r2SCAN+rVV10 gives the etch step (*Ge)2(*GeH)Ge• + CF3I(g) → (*Ge)2(*GeH)GeI + CF3(g) (the dangling bond taking I from CF3I) on germanium (100) surface in the 2×1 reconstruction with one hydrogen atom at each end of every dimer (computational cell spanning 1.28 nm² in the surface plane) a Ge–I distance of the newly created bond at the product geometry of 2.56 Å.